{"compound": "Rh₂Sr₅Zn₅", "space_group": "C2/m, monoclinic", "method": "r²SCAN", "bare conduction-electron plasma energy Ep [eV]": 3.02, "minimum unscreened plasma energy over polarizations [eV]": 2.33, "lowest plasmon excitation energy [eV]": 9.96, "plasmonic FOM (−Re ε/Im ε) at 633 nm": 0.38, "opaque-surface solar absorptance α_sol [%]": 40, "luminous transmittance of a 10 nm thick film [%]": 36}
{"compound": "Ge₄La₃Pd₄", "space_group": "Immm, orthorhombic", "method": "r²SCAN", "interband ε2 averaged over 800–2500 nm": 32}
{"compound": "In₃LaTe₄", "space_group": "R-3m, rhombohedral", "method": "r2SCAN+rVV10", "C_abs/V of a small sphere in water (400–700 nm) [μm²/μm³]": 7.5, "C_abs/V of a small sphere in water (700–1350 nm) [μm²/μm³]": 5.4}
{"compound": "BrLa₆N₃S₄", "space_group": "Pnma, orthorhombic", "method": "HSE", "calculated smallest valence-to-conduction band separation at the same k-point [eV]": 2.44, "calculated Eg^SOC [eV]": 2.21}
{"compound": "Cs₄O₄Pb", "space_group": "P2₁/c, monoclinic", "method": "r2SCAN+rVV10", "shear modulus [GPa]": 8.8, "modulus of elasticity in tension [GPa]": 23.7, "Poisson's ratio": 0.35, "calculated density [g/cm^3]": 5.72, "bulk modulus under hydrostatic loading [GPa]": 25.8, "A^U": 1.0}
{"compound": "O₁₄Tl₃V₅", "space_group": "P31m, trigonal", "method": "r²SCAN", "average atomic basin volume of thallium from Bader analysis [Å^3]": 27.9, "average atomic basin volume of vanadium from Bader analysis [Å^3]": 7.3, "average atomic basin volume of oxygen from Bader analysis [Å^3]": 15.5}
{"compound": "FNPd", "space_group": "P-1, triclinic", "method": "r2SCAN+rVV10", "average net Bader charge per Pd atom [e]": 0.73, "average net Bader charge per N atom [e]": -0.08, "average net Bader charge per F atom [e]": -0.65}
{"compound": "AlAs₃In₂", "space_group": "I-4m2, tetragonal", "method": "r2SCAN+rVV10", "average net Bader charge per In atom [e]": 0.84, "average net Bader charge per Al atom [e]": 2.05, "average net Bader charge per As atom [e]": -1.24}
{"compound": "Al₅CuTe₈", "space_group": "F-43m, cubic", "method": "r2SCAN shifted to the HSE06 gap with spin–orbit coupling", "n(0)": 3.22, "high-frequency relative permittivity": 10.4, "refractive index n (λ = 589 nm)": 3.46, "photon energy hν at the 1 per micron onset of direct absorption [eV]": 0.91, "calculated onset energy in excess of the band gap Eg [eV]": 0.21, "photon energy hν at the 10 per micron onset of direct absorption [eV]": 2.64}
{"compound": "AlFe₂Ge", "space_group": "P4/mmm, tetragonal", "method": "r²SCAN", "bare conduction-electron plasma energy Ep [eV]": 4.19, "lowest plasmon excitation energy [eV]": 20.28, "opaque-surface solar absorptance α_sol [%]": 48, "luminous transmittance of a 10 nm thick film [%]": 31, "interband ε2 averaged over 800–2500 nm": 21}
{"compound": "C₁₁H₁₁CdNO₅", "space_group": "P-1, triclinic", "method": "r2SCAN+rVV10", "C24 [GPa]": -3.1, "C25 [GPa]": -11.3, "C26 [GPa]": 0.4, "C34 [GPa]": 1.8, "C35 [GPa]": -26.1, "C36 [GPa]": -0.8}
{"compound": "AgCNH2S2", "space_group": "I-42d", "method": "r²SCAN", "Ag 4d PDOS per atom integrated over occupied states": 9.9, "Ag 4d-band center vs. VBM (occupied states) [eV]": -2.78, "C 2p PDOS per atom integrated over occupied states": 2.0, "C 2p-band center vs. VBM (occupied states) [eV]": -5.71, "N 2p PDOS per atom integrated over occupied states": 3.9, "N 2p-band center vs. VBM (occupied states) [eV]": -6.77}